crystal  space group  system  method  remark  incompressibility [GPa]  measured
MnFeNi4  No. 47  -  MACE-MPA-0 (machine-learned potential)  -  160  -
half-Heusler TiPtSn  No. 216  -  r2SCAN  -  151  -
NaAg2ScCl6  No. 146  -  PBEsol  -  35  -
CdZnSeTe  Pmm2  -  r2SCAN  -  51  -
RbTlSc2Se4  No. 187  -  r2SCAN  -  45  -
MgNbFe2  No. 225  -  HSE06  doubtful: the cell is unstable against strain in DFT  110  -
orthorhombic InVO4  -  -  PET-OMat-S (machine-learned potential)  -  76  bulk modulus = 69 GPa (CrVO4-type)
ScTiNb2Si2  Ima2  -  SevenNet-0 (machine-learned potential)  doubtful: it relaxed to a cell whose proportions differ from the given one's by over 8%  139  -
BaSnBi2  No. 63  -  MACE-MPA-0 (machine-learned potential)  -  32  -
Ru11Si5  No. 221  on the lattice of Fe11Si5  PBEsol  -  705  -
B2SbAs  No. 115  -  r2SCAN  -  120  -
CaPb3  Pm-3m  -  PBEsol  -  44  -
KWOsO6  No. 149  -  PET-OMat-S (machine-learned potential)  -  45  -
CaOsCoC2  No. 119  -  HISS  -  142  -
V8W  No. 139  -  r2SCAN  -  206  -
Y5CoAu4  No. 123  -  PET-OMat-S (machine-learned potential)  -  83  -
MnBeSeTe  No. 156  -  MACE-MPA-0 (machine-learned potential)  -  45  -
BaZnIn  C2/m  -  PET-OMAD-S (machine-learned potential)  -  32  -
Pd6Cu2B  No. 225  -  PBEsol  -  184  -
Hg2SnSiP4  Aem2  -  PET-MAD-S 1.6+D3(BJ) (machine-learned potential)  -  71  -
TaTiW2Co8  No. 156  -  PET-OMat-S (machine-learned potential)  -  218  -
gamma-PdCl2  No. 14  -  rVV10  -  27  -
CoRh6Ni  No. 139  -  PET-OMat-S (machine-learned potential)  -  216  -
Cu  -  -  r2SCAN  -  162  bulk modulus = 131 GPa
TlHCl2  No. 11  -  r²SCAN+rVV10  doubtful: it relaxed to a cell whose proportions differ from the given one's by over 8%  13  -
WTeO6  No. 123  -  PET-OMAD-S (machine-learned potential)  -  167  -
ScPt2Zn2  No. 123  on the lattice of LaPt2Zn2  r2SCAN  -  74  -
Hf3ZrIn2C2  P-6m2  -  PET-OMat-S (machine-learned potential)  -  121  -
TaRuGe  No. 187  -  HSE06  -  246  -
RbCuSe  No. 194  -  SevenNet-l3i5 (machine-learned potential)  -  34  -
TiCo4Ge3  No. 139  -  PBEsol  -  182  -
TiMo4Ge3  No. 139  -  r2SCAN  -  186  -